DFT results

1. perovskite copper selenite [Pnma, no. 62]: r²SCAN average QTAIM charge of Cu 1.24 e, average QTAIM charge of Se 2.09 e, average QTAIM charge of O -1.11 e
2. La2NiRu [P21/m]: r²SCAN average QTAIM charge of La 1.14 e, average QTAIM charge of Ni -0.93 e, average QTAIM charge of Ru -1.36 e
3. orthorhombic Ba2ZnSb2 [Cmc2_1, no. 36]: r²SCAN+rVV10 average QTAIM charge of Ba 1.28 e, average QTAIM charge of Zn 0.19 e, average QTAIM charge of Sb -1.37 e
4. AgNb2S4 [P3m1]: r²SCAN+rVV10 average QTAIM charge of Ag 0.42 e, average QTAIM charge of Nb 1.64 e, average QTAIM charge of S -0.92 e
5. tetragonal LaCuAl2Si [I4mm, no. 107]: r²SCAN average QTAIM charge of La 1.41 e, average QTAIM charge of Cu -1.96 e, average QTAIM charge of Al 1.25 e, average QTAIM charge of Si -1.94 e
6. rhombohedral La2Rh3Ga [R-3m, no. 166]: r²SCAN average QTAIM charge of La 1.30 e, average QTAIM charge of Rh -0.90 e, average QTAIM charge of Ga 0.10 e
7. cubic Ni8Zn36Ga5 [P-43m, no. 215]: r²SCAN average QTAIM charge of Ni -0.46 e, average QTAIM charge of Zn 0.09 e, average QTAIM charge of Ga 0.11 e
8. monoclinic Ag2CuCoO4 [P2/m, no. 10]: r²SCAN+U average QTAIM charge of Ag 0.54 e, average QTAIM charge of Cu 1.40 e, average QTAIM charge of Co 1.52 e, average QTAIM charge of O -1.00 e
9. InAlF4 [C2/c]: r²SCAN average QTAIM charge of In 0.93 e, average QTAIM charge of Al 2.65 e, average QTAIM charge of F -0.89 e
10. orthorhombic Fe6IrPt5 [Immm, no. 71]: r²SCAN average QTAIM charge of Fe 0.82 e, average QTAIM charge of Ir -0.76 e, average QTAIM charge of Pt -0.83 e
11. triclinic RbMoH2Cl8 [P-1, no. 2]: r²SCAN+U+rVV10 average QTAIM charge of Rb 0.90 e, average QTAIM charge of Mo 2.18 e, average QTAIM charge of H 0.37 e, average QTAIM charge of Cl -0.48 e
12. Ba2CeS4 [Pbam]: r²SCAN+rVV10 average QTAIM charge of Ba 1.47 e, average QTAIM charge of Ce 1.99 e, average QTAIM charge of S -1.23 e
13. triclinic YPTeS3 [P-1, no. 2]: r²SCAN+rVV10 average QTAIM charge of Y 2.00 e, average QTAIM charge of P 0.98 e, average QTAIM charge of Te -0.22 e, average QTAIM charge of S -0.92 e
14. CoTiWO6 [P-31c]: r²SCAN+U average QTAIM charge of Co 1.51 e, average QTAIM charge of Ti 2.37 e, average QTAIM charge of W 3.19 e, average QTAIM charge of O -1.18 e
15. Y3MgN [Pm-3m]: r²SCAN average QTAIM charge of Y 1.17 e, average QTAIM charge of Mg -1.40 e, average QTAIM charge of N -2.10 e
16. monoclinic Sr2CaRhO6 [P2_1/c, no. 14]: r²SCAN average QTAIM charge of Sr 1.63 e, average QTAIM charge of Ca 1.56 e, average QTAIM charge of Rh 2.02 e, average QTAIM charge of O -1.14 e
17. tetragonal La3Ag4P4O2 [I4/mmm, no. 139]: r²SCAN average QTAIM charge of La 1.90 e, average QTAIM charge of Ag 0.06 e, average QTAIM charge of P -0.81 e, average QTAIM charge of O -1.35 e
18. hexagonal Mn2Au3Al3 [P6_3/mcm, no. 193]: r²SCAN average QTAIM charge of Mn 0.80 e, average QTAIM charge of Au -2.32 e, average QTAIM charge of Al 1.79 e
19. rhombohedral Ba2Ni2Ga [R-3m, no. 166]: r²SCAN+rVV10 average QTAIM charge of Ba 0.74 e, average QTAIM charge of Ni -0.59 e, average QTAIM charge of Ga -0.18 e
20. monoclinic ScZrIn3 [P2_1/c, no. 14]: r²SCAN average QTAIM charge of Sc 1.36 e, average QTAIM charge of Zr 0.93 e, average QTAIM charge of In -0.76 e
21. ScCo2Al [P4/mmm]: r²SCAN average QTAIM charge of Sc 1.41 e, average QTAIM charge of Co -1.41 e, average QTAIM charge of Al 1.42 e
22. monoclinic La6Sb3P2Te [C2/m, no. 12]: r²SCAN+rVV10 average QTAIM charge of La 1.62 e, average QTAIM charge of Sb -1.60 e, average QTAIM charge of P -1.80 e, average QTAIM charge of Te -1.32 e
23. tetragonal TiGaSb [P4/nmm, no. 129]: r²SCAN average QTAIM charge of Ti 1.23 e, average QTAIM charge of Ga -0.38 e, average QTAIM charge of Sb -0.85 e
24. Rb3GaPb4 [Pmmn]: r²SCAN average QTAIM charge of Rb 0.73 e, average QTAIM charge of Ga -0.32 e, average QTAIM charge of Pb -0.47 e